tetragonal (P42/nmc) Hf0.5Zr0.5O2 with Mg on 3.12% of the cation sites and compensating vacancies on 1.56% of the O sites, clamped to the polar phase's (111) plane at -2% biaxial strain, in its own lowest orientation, one quasi-random Zr16Hf15MgO63 cell; HSE06 on r2SCAN+rVV10 geometries (remark: not checked against measurements; the tetragonal cell is distorted, and is tetragonal only on average); HOMO energy relative to the polar Pca2_1 film, anion-aligned: -0.10 eV; ΔE_CBM vs polar Pca21 film (anion alignment): 0.27 eV
Ce-doped t-HfO2 (P42/nmc, 6.25% Ce on cation sites), clamped to the polar phase's (001) plane at -1% biaxial strain, in its own lowest orientation, one quasi-random Hf30Ce2O64 cell; HSE06 on r2SCAN+rVV10 geometries (remark: not checked against measurements); HOMO energy relative to the polar Pca2_1 film, anion-aligned: -0.18 eV; ΔE_CBM vs polar Pca21 film (anion alignment): 0.02 eV
ZrO2 (polar orthorhombic Pca2₁) doped with Mg on 3.12% of the cation sublattice and charge-balanced by vacancies on 1.56% of O sites, clamped to the polar phase's (111) plane at +1% biaxial strain, in its own lowest orientation, one quasi-random Zr31MgO63 cell; HSE06 on r2SCAN+rVV10 geometries (remark: not checked against measurements); HOMO energy relative to the polar Pca2_1 film, anion-aligned: 0.00 eV; ΔE_CBM vs polar Pca21 film (anion alignment): 0.00 eV
monoclinic (P21/c) ZrO2 with Y on 6.25% of the cation sites and compensating vacancies on 1.56% of the O sites, clamped to the polar phase's (001) plane at +3% biaxial strain, in its own lowest orientation, one quasi-random Zr30Y2O63 cell; HSE06 on r2SCAN+rVV10 geometries (remark: not checked against measurements); HOMO energy relative to the polar Pca2_1 film, anion-aligned: 0.03 eV; ΔE_CBM vs polar Pca21 film (anion alignment): 0.33 eV
m-phase Hf0.5Zr0.5O2 (P21/c) with a cerium content of 6.25% of all cations, clamped to the polar phase's (001) plane at +1% biaxial strain, in its own lowest orientation, one quasi-random Hf15Zr15Ce2O64 cell; HSE06 on r2SCAN+rVV10 geometries (remark: not checked against measurements); HOMO energy relative to the polar Pca2_1 film, anion-aligned: -0.06 eV; ΔE_CBM vs polar Pca21 film (anion alignment): 0.12 eV
HfO2 in the tetragonal P42/nmc structure with Al replacing 6.25% of the cations, charge-balanced by vacancies on 1.56% of the O sites, clamped to the polar phase's (001) plane at +1% biaxial strain, in its own lowest orientation, one quasi-random Hf30Al2O63 cell; HSE06 on r2SCAN+rVV10 geometries (remark: not checked against measurements; the tetragonal cell is distorted, and is tetragonal only on average); HOMO energy relative to the polar Pca2_1 film, anion-aligned: -0.08 eV; ΔE_CBM vs polar Pca21 film (anion alignment): 0.49 eV
monoclinic (P21/c) Hf0.5Zr0.5O2, clamped to the polar phase's (111) plane at +1% biaxial strain, in its own lowest orientation, one quasi-random Hf16Zr16O64 cell; HSE06 on r2SCAN+rVV10 geometries (remark: not checked against measurements); HOMO energy relative to the polar Pca2_1 film, anion-aligned: -0.20 eV; ΔE_CBM vs polar Pca21 film (anion alignment): -0.19 eV
Ce-substituted Pbca ZrO2 (antipolar orthorhombic), Ce/(all cations) = 6.25%, clamped to the polar phase's (001) plane at +1% biaxial strain, in its own lowest orientation, one quasi-random Zr30Ce2O64 cell; HSE06 on r2SCAN+rVV10 geometries (remark: not checked against measurements); HOMO energy relative to the polar Pca2_1 film, anion-aligned: -0.12 eV; ΔE_CBM vs polar Pca21 film (anion alignment): 0.05 eV
ZrO2 (polar orthorhombic Pca2₁) doped with Ba on 3.12% of the cation sublattice and charge-balanced by vacancies on 1.56% of O sites, clamped to the polar phase's (001) plane at -1% biaxial strain, in its own lowest orientation, one quasi-random Zr31BaO63 cell; HSE06 on r2SCAN+rVV10 geometries (remark: not checked against measurements); HOMO energy relative to the polar Pca2_1 film, anion-aligned: 0.00 eV; ΔE_CBM vs polar Pca21 film (anion alignment): 0.00 eV
antipolar o-ZrO2 (Pbca) with 3.12% Ca cation substitution compensated by 1.56% vacancies on the O sublattice, clamped to the polar phase's (001) plane at -3% biaxial strain, in its own lowest orientation, one quasi-random Zr31CaO63 cell; HSE06 on r2SCAN+rVV10 geometries (remark: not checked against measurements); HOMO energy relative to the polar Pca2_1 film, anion-aligned: -0.20 eV; ΔE_CBM vs polar Pca21 film (anion alignment): -0.03 eV
Hf0.5Zr0.5O2 (polar orthorhombic Pca2₁) doped with La on 6.25% of the cation sublattice and charge-balanced by vacancies on 1.56% of O sites, clamped to the polar phase's (111) plane at -2% biaxial strain, in its own lowest orientation, one quasi-random Hf15Zr15La2O63 cell; HSE06 on r2SCAN+rVV10 geometries (remark: not checked against measurements); HOMO energy relative to the polar Pca2_1 film, anion-aligned: 0.00 eV; ΔE_CBM vs polar Pca21 film (anion alignment): 0.00 eV
antipolar o-ZrO2 (Pbca) with 6.25% Gd cation substitution compensated by 1.56% vacancies on the O sublattice, clamped to the polar phase's (001) plane at 0% biaxial strain, in its own lowest orientation, one quasi-random Zr30Gd2O63 cell; HSE06 on r2SCAN+rVV10 geometries (remark: not checked against measurements; 4f levels left out); HOMO energy relative to the polar Pca2_1 film, anion-aligned: -0.11 eV; ΔE_CBM vs polar Pca21 film (anion alignment): -0.23 eV
Ti-substituted Pbca Hf0.5Zr0.5O2 (antipolar orthorhombic), Ti/(all cations) = 6.25%, clamped to the polar phase's (111) plane at -3% biaxial strain, in its own lowest orientation, one quasi-random Hf15Zr15Ti2O64 cell; HSE06 on r2SCAN+rVV10 geometries (remark: not checked against measurements); HOMO energy relative to the polar Pca2_1 film, anion-aligned: -0.11 eV; ΔE_CBM vs polar Pca21 film (anion alignment): -0.08 eV
Ge-doped t-ZrO2 (P42/nmc, 6.25% Ge on cation sites), clamped to the polar phase's (111) plane at +2% biaxial strain, in its own lowest orientation, one quasi-random Zr30Ge2O64 cell; HSE06 on r2SCAN+rVV10 geometries (remark: not checked against measurements; the polar phase is strongly distorted; the tetragonal cell is distorted, and is tetragonal only on average); HOMO energy relative to the polar Pca2_1 film, anion-aligned: -0.09 eV; ΔE_CBM vs polar Pca21 film (anion alignment): 0.21 eV
Si-substituted Pbca ZrO2 (antipolar orthorhombic), Si/(all cations) = 6.25%, clamped to the polar phase's (111) plane at 0% biaxial strain, in its own lowest orientation, one quasi-random Zr30Si2O64 cell; HSE06 on r2SCAN+rVV10 geometries (remark: not checked against measurements); HOMO energy relative to the polar Pca2_1 film, anion-aligned: 0.05 eV; ΔE_CBM vs polar Pca21 film (anion alignment): -0.27 eV
ZrO2 (polar orthorhombic Pca2₁) doped with Al on 6.25% of the cation sublattice and charge-balanced by vacancies on 1.56% of O sites, clamped to the polar phase's (001) plane at -1% biaxial strain, in its own lowest orientation, one quasi-random Zr30Al2O63 cell; HSE06 on r2SCAN+rVV10 geometries (remark: not checked against measurements); HOMO energy relative to the polar Pca2_1 film, anion-aligned: 0.00 eV; ΔE_CBM vs polar Pca21 film (anion alignment): 0.00 eV
HfO2 in the tetragonal P42/nmc structure with Mg replacing 3.12% of the cations, charge-balanced by vacancies on 1.56% of the O sites, clamped to the polar phase's (111) plane at 0% biaxial strain, in its own lowest orientation, one quasi-random Hf31MgO63 cell; HSE06 on r2SCAN+rVV10 geometries (remark: not checked against measurements; the tetragonal cell is distorted, and is tetragonal only on average); HOMO energy relative to the polar Pca2_1 film, anion-aligned: -0.09 eV; ΔE_CBM vs polar Pca21 film (anion alignment): 0.56 eV
antipolar o-HfO2 (Pbca) with 3.12% Sr cation substitution compensated by 1.56% vacancies on the O sublattice, clamped to the polar phase's (111) plane at +2% biaxial strain, in its own lowest orientation, one quasi-random Hf31SrO63 cell; HSE06 on r2SCAN+rVV10 geometries (remark: not checked against measurements); HOMO energy relative to the polar Pca2_1 film, anion-aligned: -0.05 eV; ΔE_CBM vs polar Pca21 film (anion alignment): 0.49 eV
monoclinic (P21/c) ZrO2, clamped to the polar phase's (001) plane at 0% biaxial strain, in its own lowest orientation; HSE06 on r2SCAN+rVV10 geometries (remark: not checked against measurements); HOMO energy relative to the polar Pca2_1 film, anion-aligned: -0.09 eV; ΔE_CBM vs polar Pca21 film (anion alignment): -0.29 eV
polar orthorhombic Hf0.5Zr0.5O2 (space group 29) with a cation-site Ge fraction of 6.25%, clamped to the polar phase's (001) plane at +1% biaxial strain, in its own lowest orientation, one quasi-random Hf15Zr15Ge2O64 cell; HSE06 on r2SCAN+rVV10 geometries (remark: not checked against measurements); HOMO energy relative to the polar Pca2_1 film, anion-aligned: -0.01 eV; ΔE_CBM vs polar Pca21 film (anion alignment): -0.01 eV
Pbca-HfO2 (antipolar orthorhombic polymorph), clamped to the polar phase's (101) plane at +2% biaxial strain, in its own lowest orientation; HSE06 on r2SCAN+rVV10 geometries (remark: not checked against measurements); HOMO energy relative to the polar Pca2_1 film, anion-aligned: -0.12 eV; ΔE_CBM vs polar Pca21 film (anion alignment): -0.26 eV
monoclinic (P21/c) HfO2 with Si on 6.25% of the cation sites, clamped to the polar phase's (001) plane at +1% biaxial strain, in its own lowest orientation, one quasi-random Hf30Si2O64 cell; HSE06 on r2SCAN+rVV10 geometries (remark: not checked against measurements; the polar phase is strongly distorted); HOMO energy relative to the polar Pca2_1 film, anion-aligned: 0.02 eV; ΔE_CBM vs polar Pca21 film (anion alignment): -0.13 eV
titanium-doped o-HfO2 (Pbcn), dopant content 6.25% of cation sites, clamped to the polar phase's (111) plane at +2% biaxial strain, in its own lowest orientation, one quasi-random Hf30Ti2O64 cell; HSE06 on r2SCAN+rVV10 geometries (remark: not checked against measurements); HOMO energy relative to the polar Pca2_1 film, anion-aligned: -0.24 eV; ΔE_CBM vs polar Pca21 film (anion alignment): 0.29 eV
P21/c HfO2 with 3.12% of the cations replaced by Ca, charge-balanced by O vacancies at 1.56% site concentration, clamped to the polar phase's (001) plane at +3% biaxial strain, in its own lowest orientation, one quasi-random Hf31CaO63 cell; HSE06 on r2SCAN+rVV10 geometries (remark: not checked against measurements); HOMO energy relative to the polar Pca2_1 film, anion-aligned: -0.01 eV; ΔE_CBM vs polar Pca21 film (anion alignment): 0.31 eV